Simulation summary

According to r2SCAN-D4/SMD//B3LYP-D4 with no outer waters and a literature proton hydration energy, the deprotonation of [Y(C2H3O2)(H2O)6]²⁺ in water to give [Y(C2H3O2)(OH)(H2O)5]⁺ and H⁺ (ligand, in any protonation state: acetate) (remark: the same calculation in ωB97M-V/SMD missed its lab check; the method's mean absolute error on like measurements is 4.0 log units) has an acid ionization constant (pK_a) at 25 °C of 8.3. At the PBE0-D3(BJ)/SMD//B3LYP-D4 with no outer waters and a literature proton hydration energy level, the aqueous equilibrium [Ru(C10H12N2O8)(H2O)]⁻ ⇌ [Ru(C10H12N2O8)(OH)]²⁻ + H⁺ (ligand, in any protonation state: ethylenediaminetetraacetate) (remark: the same calculation in ωB97M-V/SMD missed its lab check; the method's mean absolute error on like measurements is 4.1 log units) shows an acid ionization constant (pK_a) at 25 °C of 12.6. At the ωB97M-V/SMD//B3LYP-D4 with 12 explicit outer waters level, the ionization of [Au(NO3)(H2O)] in water to its conjugate base [Au(NO3)(OH)]⁻ and H⁺ (ligand, in any protonation state: nitrate) (remark: this method missed its lab check; the method's mean absolute error on like measurements is 1.6 log units) shows an acid ionization constant (pK_a) at 25 °C of 5.2 and a standard molar Gibbs energy of reaction at 25 °C of 29.7 kJ/mol. At the PBE0-D3(BJ)/SMD//B3LYP-D4 with 12 explicit outer waters level, the H⁺-releasing reaction of aqueous [Pb(C6H5O7)(H2O)2]⁻ to [Pb(C6H4O7)(H2O)]²⁻ + H2O + H⁺ (ligand, in any protonation state: citrate) (remark: the same calculation in ωB97M-V/SMD missed its lab check; the method's mean absolute error on like measurements is 2.2 log units) shows an acid ionization constant (pK_a) at 25 °C of 5.9. At the r2SCAN-D4/SMD//B3LYP-D4 with 12 explicit outer waters level, the deprotonation of [Pb(C6H5N3)(H2O)4]²⁺ in water to give [Pb(C6H4N3)(H2O)4]⁺ and H⁺ (ligand, in any protonation state: benzotriazole) (remark: the same calculation in ωB97M-V/SMD missed its lab check; the method's mean absolute error on like measurements is 2.6 log units; a structure keeps a stray imaginary mode) shows an acid ionization constant (pK_a) at 25 °C of 3.9. At the r2SCAN-D4/SMD//B3LYP-D4 with no outer waters and a literature proton hydration energy level, the ionization of [Hf(H3SiO4)2(OH)2(H2O)2] in water to its conjugate base [Hf(H3SiO4)2(OH)3(H2O)]⁻ and H⁺ (ligand, in any protonation state: silicate) (remark: the same calculation in ωB97M-V/SMD missed its lab check; the method's mean absolute error on like measurements is 4.0 log units) shows an acid ionization constant (pK_a) at 25 °C of 6.6. At the ωB97M-V/C-PCM//B3LYP-D4 with no outer waters and a literature proton hydration energy level, the aqueous equilibrium [Pb(C6H6O7)(H2O)5] ⇌ [Pb(C6H5O7)(H2O)2]⁻ + 3 H2O + H⁺ (ligand, in any protonation state: citrate) (remark: the same calculation in ωB97M-V/SMD missed its lab check) shows an acid ionization constant (pK_a) at 25 °C of 1.0. According to ωB97M-V/SMD//B3LYP-D4 with 12 explicit outer waters, the acid-base equilibrium [Mn(C6H5O7)(H2O)4]⁻ + H2O ⇌ H⁺ + [Mn(C6H5O7)(OH)(H2O)4]²⁻ in water (ligand, in any protonation state: citrate) (remark: this method missed its lab check; the method's mean absolute error on like measurements is 1.6 log units) has an acid ionization constant (pK_a) at 25 °C of 14.1 and a standard molar Gibbs energy of reaction at 25 °C of 80.3 kJ/mol. At the r2SCAN-D4/SMD//B3LYP-D4 with no outer waters and a literature proton hydration energy level, the aqueous equilibrium [Au(CH2N5)(H2O)] ⇌ [Au(CH2N5)(OH)]⁻ + H⁺ (ligand, in any protonation state: 5-aminotetrazolate) (remark: the same calculation in ωB97M-V/SMD missed its lab check; the method's mean absolute error on like measurements is 4.0 log units) shows an acid ionization constant (pK_a) at 25 °C of 3.9. According to ωB97M-V/C-PCM//B3LYP-D4 with no outer waters and a literature proton hydration energy, the protolytic equilibrium [Zr(C3H2O4)2(H2O)4] ⇌ H⁺ + [Zr(C3H2O4)2(OH)(H2O)2]⁻ + H2O in aqueous medium (ligand, in any protonation state: malonate) (remark: the same calculation in ωB97M-V/SMD missed its lab check) has an acid ionization constant (pK_a) at 25 °C of -5.2.